Calculated properties

clean β-Si3N4(10-10) surface, Cl atom (bonded to Si, and to Si of the surface) of intact adsorbed SiH2Cl2, coverage 0.76 × 10¹⁴ cm⁻²; r2SCAN on r2SCAN+rVV10 geometries (remark: at best metastable, as a reacted form is lower); ground-state QTAIM charge of Cl -0.75 e; Q_Bader of Cl (final state, incl. core-hole charge) -0.04 e; number of electrons gained by the adsorbate on core-hole formation from Bader analysis, which overestimates the charge transfer 0.23
thermal ALD growth of ruthenium on the Ru(10-11) surface by sequential exposure to Ru(C6H6)(1,3-cyclohexadiene) and O2, doses: 10 Pa for 2 s then 100 Pa for 10 s, with 5 s purges, chd: 1,3-cyclohexadiene; a mean-field microkinetic model on optB88-vdW//rev-vdW-DF2 (worse than guessing on published processes) (remark: this model missed its lab check; the model has no sink for the precursor's carbon, so any that stays limits growth; saturation is unsure, as dense layers rebuild the surface; no growth of Ru, with solid RuO2 favoured; that may be false, as this functional puts deposition too far uphill); net number of Ru atoms deposited per unit area per cycle at 100 °C 0.00 atoms/nm²; net number of Ru atoms deposited per unit area per cycle at 200 °C 0.00 atoms/nm²
aqueous Si–N hydrolysis (cluster: SiF3-NHSi(CH3)3, model for: SiCN, reagent: H2O, assisting species: H3PO4), 3 additional explicit water molecules, 1 M etchant, associative mechanism; ωB97M-V/SMD//B3LYP-D4 (remark: this method missed its lab check); free energy of the pre-reaction complex with respect to the isolated reactants at 25 °C 27.3 kJ mol⁻¹; ΔG of TS1 for Si-O bond formation at 25 °C with respect to the separate reactants 33.8 kJ mol⁻¹; G(first intermediate, adduct) − G(separated reactants) at 25 °C 23.1 kJ mol⁻¹; G_rel of the 2nd TS (H transfer, 25 °C, reference: reactants at infinite separation) 25.3 kJ mol⁻¹; Gibbs energy ΔG of the 2nd intermediate (addition complex) relative to the infinitely separated reactants at 25 °C -20.1 kJ mol⁻¹; ΔG(isolated reactants → TS3) at 25 °C with the Si-O bond forming in TS3 -2.5 kJ mol⁻¹
amorphous InGaZnO4 of low density (5.53 g/cm³), O atom (neighbours Ga at 1.82 Å (which has 4 O), Zn at 1.89 Å (4 O), Zn at 1.90 Å (5 O)), defect-free, quenched sample 6, 1 eV broadening, energy scale calibrated to ZnO's measured peak; LAK with a full core hole on r2SCAN geometries (remark: not checked against measurements; a learned potential made the glass); X-ray absorption cross-section σ at O K-edge peak 1 of 3 1.06 Mb; oxygen K-edge photoabsorption cross section at peak 2 of 3 0.98 Mb; maximum cross-section of the 3rd of 3 peaks in the O K-edge absorption spectrum 0.41 Mb
second transition state in the aqueous cleavage of the Si-Si bond of SiH(SiH3)F-SiH3 (a cluster model of silicon) by OH⁻ with N(CH3)4⁺, 3 further explicit waters, etchant at 1 mol/L, its parts already together, associative path; at this point: Si-Si breaks and H transfer; B3LYP-D4/C-PCM; length of the Si–Si bond to the leaving group 3.681 Å; magnitude of the imaginary frequency ν‡ 36 cm^-1
silicon in No. 227, Hf on an interstitial site at the Frank sessile partial dislocation of interstitial type, Burgers vector 1/3⟨111⟩, line along ⟨110⟩, fault plane (111), core structure: 5/7 ring, with every atom fourfold, one defect per 15.4 Å of line; HSE06 on r2SCAN geometries (remark: not checked against measurements); charge transition level ε(0/-1) in the bulk, relative to the VBM 1.10 eV
hydroxylated (-111) surface of monoclinic ZrO2 with 4.5 bridging OH groups per nm², Cl atom (bonded to Zr of the surface; accepting an H bond from O) of intact adsorbed Si(nPr)Cl3, coverage 0.75 × 10¹⁴ cm⁻²; PBEsol ΔSCF on r2SCAN+rVV10 geometries (remark: its lab check passed, but had no case like this; partly dissociated, with a bond stretched by over 18%; at best metastable, as a reacted form is lower; a bond of the surface opens); Cl 2p3/2 binding energy (referenced to the vacuum level of the adsorbate-free surface, calibrated to one measured line) 203.21 eV
amorphous In-Ga-Zn-O (In:Ga:Zn = 1:4:1), O atom (bonded to 3 Ga at 1.80 to 2.18 Å), pristine structure from quench run 7; HSE06 on r2SCAN geometries (remark: such values missed their lab check; a learned potential made the glass); NQCC C_Q for ¹⁷O 5.53 MHz
clean AlN(10-10), ordered monolayer of the carboxylic acid C5H10O2 (R-COOH → RCOO* + H*, R = butyl, H* on a surface anion), areal density 2.59 nm⁻², 2-molecule supercell; rev-vdW-DF2 (remark: this kind of calculation missed its lab check; such tilts were far too large); mean polar angle of the tail axes w.r.t. the surface normal 82.5 deg
yttrium and hydrogen co-doped monoclinic HfO2 (P21/c) with cation-site and anion-site dopant fractions of 6.25% and 3.12% respectively, fully relaxed Hf30Y2O62H2 supercell, one special quasi-random structure; hybrid DFT (HSE06); mean static k value at fixed strain 16.6; minimum principal static dielectric constant (clamped, constant strain) 14.2; ε2^S (static, ε1^S ≤ ε2^S ≤ ε3^S, principal values) 17.2; largest principal static dielectric constant at fixed strain 18.6
GaN(0001) surface precovered with 3/4 ML OH and 1/4 ML H2O atop Ga, with 7.6 HF per nm² then adsorbed, reaction HF(g) → HF(surface, split or whole), surface area of 1.05 nm² per cell; RPBE//r2SCAN+rVV10 (remark: not checked against measurements; a rebuilt layer, which a real surface needn't reach; the polar slab has an unscreened field; the starting surface has a lower form); integral reaction energy at this coverage, averaged from zero coverage -0.92 eV; interval-averaged reaction energy (coverage from 5.7/nm² to the current coverage) -0.84 eV
thermal Rh ALD on Rh(211) with [Rh(hfac)(CO)2] as precursor and H2O as co-reactant, doses: 10 Pa for 2 s then 100 Pa for 10 s, with 5 s purges, hfac: hexafluoroacetylacetonate; a mean-field microkinetic model on rev-vdW-DF2 (worse than guessing on published processes) (remark: this model missed its lab check; every site acts as a step edge in the model; the precursor already loosens a ligand as it lands; the model has no sink for the precursor's carbon, so any that stays limits growth; no sign that the precursor is stable; the precursor may go on decomposing, so the real window may end far lower; the film may be impure); upper temperature limit of the ALD window (scanned from 50 to 400 °C) 400 °C
NH3 on Me-amd-precovered Ir(111) (2.5 Me-amd/nm²), 1.61 nm² cell, Me-amd: N,N'-dimethylacetamidinate; optB88-vdW//rev-vdW-DF2 (remark: the same calculation in rev-vdW-DF2 missed its lab check on clean surfaces); E_ads (negative if bound) -0.83 eV
amorphous SiO2 terminated by -OSi(CH₃)₃ at 2.1 nm⁻² and -OH at 2.1 nm⁻², etch step (*O)3Si(OH) + HF(g) + NH3(g) → (*O)2SiF(OH) + *OH + NH3(g) (HF breaking the Si-O back bond, with NH3 as the proton's relay), reacting Si initially has O nearest neighbors at 1.60, 1.61, 1.62 and 1.65 Å and loses its bond to the one at 1.61 Å, 1.45 nm² cell; rev-vdW-DF2//r2SCAN+rVV10 (remark: r2SCAN+rVV10 missed its lab check on barriers; a better way to the gas may need less; a lower path may exist; a proton is already shared or passed in the adsorbed state; one patch of a glass that a learned potential made; one site of one small amorphous model); max(E_later − E_earlier) over all pairs of states on the reaction pathway, desorption included 2.24 eV
near-interface Ge dangling bond (back-bonds to 2 Ge, 1 O) with its Ge replaced by Al, GeO2 on Ge(001), distance from interface 1 into the Ge: 0.8 Å; hybrid DFT (HSE06) (remark: one site in one model; shallow levels aren't counted; the defect moves or rebonds away from this site); preferred charge state for a Fermi level at the Ge valence-band edge -1 e; equilibrium charge state at EF = EC in Ge -2 e
3C-silicon carbide, iridium-for-silicon substitution (IrSi), 3C polytype, charge 0, spin 1/2, about Cs symmetry, nucleus: Ir with 4 C at 1.99 to 2.00 Å, part of the defect and with the most spin; DD-PBE0 on HSE06 geometries (remark: transition-metal guests' couplings missed their lab check; probably depends on the cell's size; the orbital term is left out, and may be large; the isotropic part lacks core polarization); anisotropic ¹⁹³Ir hyperfine constant b (A∥ = a + 2b) 11.5 MHz